Calculations on a sheet of InGa5Te5Se (+0.75% biaxial strain in its plane) with RPBE (remark: doubtful) yield an electron affinity (EA) of 3.91 eV.